Calculated properties

## first intermediate (IM1) of the aqueous SiF₃-OSiH₃ + HF reaction (Si–O cleavage, SiO₂ cluster model), 4 further explicit waters, etchant at 1 mol/L, associative path; at this point: adduct
B3LYP-D4/C-PCM results
distance between the central Si and the leaving O: 1.659 Å

## third transition state in the aqueous cleavage of the Si-O bond of SiF3-OAl(OH)2(H2O) (a cluster model of a silicate of Al) by water, 3 further explicit waters, in pure water, associative path; at this point: Si-O breaks
B3LYP-D4/C-PCM results
distance between the central Si and the leaving O: 2.718 Å
modulus of the imaginary frequency ω_i: 47 cm-1

## fourth transition state in the aqueous cleavage of the Si-O bond of Si(OH)F2-OSiH3 (a cluster model of SiO2) by acid hydrolysis with H3O⁺, 4 further explicit waters, etchant at 1 mol/L, associative path; at this point: Si-O breaks
B3LYP-D4/C-PCM results
distance between the central Si and the leaving O: 2.215 Å
modulus of the imaginary frequency ω_i: 144 cm-1

## the first transition state in the aqueous cleavage of the Si-O bond of Si(OH)F2-OSiH3 (a cluster model of SiO2) by H3PO4, 2 further explicit waters, etchant at 1 mol/L, associative path; at this point: Si-O forms
B3LYP-D4/C-PCM results
distance between the central Si and the leaving O: 1.621 Å
modulus of the imaginary frequency ω_i: 119 cm-1
length of the forming Si–O bond: 2.194 Å
angle of the bond being formed to the leaving-group bond: 83 °

## intermediate for Si-O bond breaking in wet etching of SiO₂ by aqueous OH⁻ (cluster model Si(OSiH₃)(OH)₂-OSiH₃), 4 further explicit waters, etchant at 1 mol/L, associative path; at this point: adduct
B3LYP-D4/C-PCM results
distance between the central Si and the leaving O: 1.791 Å

## first transition state in the aqueous cleavage of the Si-O bond of Si(OH)2-O in the ring Si(OH)2O(SiH2O)2 (a cluster model of strained SiO2) by two HF, 3 further explicit waters, etchant at 1 mol/L, its parts already together, associative path; at this point: Si-F forms
B3LYP-D4/C-PCM results
distance between the central Si and the leaving O: 1.648 Å
modulus of the imaginary frequency ω_i: 149 cm-1
length of the forming Si–F bond: 2.143 Å
angle of the bond being formed to the leaving-group bond: 83 °

## first transition state for hydrolysis of the Si-O bond of the SiO₂ cluster model Si(OSiH₃)₂(OH)-OH in aqueous solution, 3 further explicit waters, in pure water, associative path; at this point: Si-O forms
B3LYP-D4/C-PCM results
distance between the central Si and the leaving O: 1.646 Å
modulus of the imaginary frequency ω_i: 119 cm-1
length of the forming Si–O bond: 2.272 Å
angle of the bond being formed to the leaving-group bond: 81 °

## first transition state in the aqueous cleavage of the Si-O bond of Si(CH3)2(OH)-OSiH3 (a cluster model of a low-k organosilicate) by two HF, 3 further explicit waters, etchant at 1 mol/L, its parts already together, associative path; at this point: Si-F forms and 4 H transfers
B3LYP-D4/C-PCM results
distance between the central Si and the leaving O: 1.640 Å
modulus of the imaginary frequency ω_i: 149 cm-1
length of the forming Si–F bond: 2.400 Å
angle of the bond being formed to the leaving-group bond: 80 °

## second intermediate in the aqueous cleavage of the Si-O bond of Si(CH2CH2CF3)(OH)2-OSiH3 (a cluster model of a low-k film or a silane's monolayer) by HF with H3O⁺, 3 further explicit waters, etchant at 1 mol/L, its parts already together, associative path; at this point: adduct
B3LYP-D4/C-PCM results
distance between the central Si and the leaving O: 1.925 Å
Si-F bond length (entering group): 1.689 Å
∠(new bond, bond to LG): 171 °

## gas-phase protolysis SiH3N(CH3)2 + CH3CH(CH3)OH → SiH2(N(CH3)2)(OCH(CH3)2) + H2
ωB97X-D3(BJ) results
d(Si–O) of the new bond in the first product: 1.65 Å
Mayer bond order of the new Si-O bond in the first product: 1.14
Hirshfeld charge of Si in the first product: 0.40 e
length of the new H-H bond in the second product: 0.76 Å
Mayer bond index for the second product's new H-H bond: 1.00

## the intermediate in the aqueous cleavage of the Si-O bond of SiF-O at a corner of the cube Si8O12, whose other corners bear H (a cluster model of SiO2) by HF with H3O⁺, 3 further explicit waters, etchant at 1 mol/L, its parts already together, associative path; at this point: adduct
B3LYP-D4/C-PCM results
distance between the central Si and the leaving O: 1.702 Å

## second transition state in the aqueous cleavage of the Si-O bond of SiH(CH3)2-OSiH3 (a cluster model of a silylated oxide or low-k film) by HF2⁻, 3 further explicit waters, etchant at 1 mol/L, associative path; at this point: Si-O breaks and H transfer
B3LYP-D4/C-PCM results
distance between the central Si and the leaving O: 2.351 Å
modulus of the imaginary frequency ω_i: 72 cm-1

## first intermediate in the aqueous cleavage of the Si-O bond of Si(CH3)F2-OSiH3 (a cluster model of a low-k organosilicate) by water (helped by H3PO4), 3 further explicit waters, etchant at 1 mol/L, associative path; at this point: adduct
B3LYP-D4/C-PCM results
distance between the central Si and the leaving O: 1.682 Å

## second transition state of Si-O bond rupture in the wet etching of SiO₂ by aqueous OH⁻ (cluster model Si(OSiH₃)F₂-OSiH₃), 2 further explicit waters, etchant at 1 mol/L, associative path; at this point: Si-O breaks
B3LYP-D4/C-PCM results
distance between the central Si and the leaving O: 2.547 Å
modulus of the imaginary frequency ω_i: 82 cm-1

## second transition state in the aqueous cleavage of the Si-O bond of Si(OH)3-OH by acid hydrolysis with H3O⁺, 1 further explicit water, etchant at 1 mol/L, associative path; at this point: Si-O breaks and H transfer
B3LYP-D4/C-PCM results
distance between the central Si and the leaving O: 2.333 Å
modulus of the imaginary frequency ω_i: 148 cm-1

## first intermediate in the aqueous cleavage of the Si-O bond of SiF₃-OSiH₃ (a cluster model of SiO₂) by water, 2 further explicit waters, in pure water, associative path; at this point: adduct
B3LYP-D4/C-PCM results
distance between the central Si and the leaving O: 1.646 Å